[r²SCAN ΔSCF on r²SCAN+rVV10 geometries] adsorbate-free Y₂O₃(111) in the bixbyite structure, surface Y atom (bonded to 5 O, and to Cl of the adsorbate; 1.1 Å below the adsorbate-free surface's top heavy atom) beside reacted MoO2Cl2 (split into ClMoO2 (on O and Y) and Cl (on Y)), surface coverage 0.52 nm⁻² (remark: its lab check passed, but had no case like this; other products may be lower; less sure for a transition metal in a compound): binding energy offset of the yttrium 3d5/2 photoemission peak from the substrate's own peak = 0.76 eV, initial-state part of BE(Y 3d5/2) − BE(substrate Y 3d5/2) = 0.75 eV, ΔBE_final(Y 3d5/2) vs. substrate peak = 0.01 eV